{"compound": "CsTlClI", "space_group": "P4mm", "system": "(110) surface, 13.7 Å film", "method": "MACE-MPA-0+D3(BJ) (machine-learned potential)", "surface energy [J/m²]": 0.16}